Within r2SCAN on HSE06 geometries, interstitial Rh in 4H-SiC (P63mc) (4H polytype, charge +2, spin 1/2, about Cs symmetry, nucleus: C with 4 Si at 1.86 to 2.01 Å and 1 Rh at 2.22 Å, 2.22 Å from the atom with the most spin) (remark: in a test radical the isotropic part was over 25% off the all-electron value) is found to have an isotropic ¹³C hyperfine coupling a of 49.3 MHz and an axial ¹³C hyperfine coupling b (A∥ = a + 2b) of 6.93 MHz.

Within HSE06, a substitutional aluminum dopant neighboring the carbon self-interstitial (Al_C–C_i) in C (carbon) (Fd-3m, #227) (charge -2, spin 1/2, about Cs symmetry, nucleus: C with 4 C at 1.39 to 1.55 Å, 1.39 Å from the atom with the most spin) is found to have an isotropic ¹³C hyperfine coupling a of -23.3 MHz, an axial ¹³C hyperfine coupling b (A∥ = a + 2b) of -1.67 MHz, a net spin on the atom (in its Voronoi cell) of 0.004 electrons, a net s spin on the atom (in its PAW sphere) of -0.004 electrons and a net p spin on the atom (in its PAW sphere) of -0.015 electrons.

Substitutional beryllium on the boron site neighboring substitutional carbon on the nitrogen site (BeB–CN) in c-boron nitride (charge -1, spin 1/2, about C3v symmetry, nucleus: C with 3 B at 1.55 Å and 1 Be at 1.82 Å, part of the defect and with the most spin) was studied in PBEsol on HSE06 geometries, where its isotropic ¹³C hyperfine coupling a equals 28.6 MHz, its axial ¹³C hyperfine coupling b (A∥ = a + 2b) equals 55.4 MHz and its net spin on the atom (in its Voronoi cell) equals 0.499 electrons.

C on O's site next to Ge on Ga's site in beta-Ga2O3 (C2/m) (charge 0, spin 1/2, on the Ga site with 4 O at a mean 1.84 Å and the O site with 3 Ga at a mean 1.87 Å, about C1 symmetry, nucleus: C with 1 Ge at 1.83 Å and 2 Ga at 1.89 to 1.93 Å, part of the defect and with the most spin) was studied in r2SCAN on HSE06 geometries (remark: in a test radical the isotropic part was over 25% off the all-electron value), where its isotropic ¹³C hyperfine coupling a equals 158 MHz and its axial ¹³C hyperfine coupling b (A∥ = a + 2b) equals 72.7 MHz.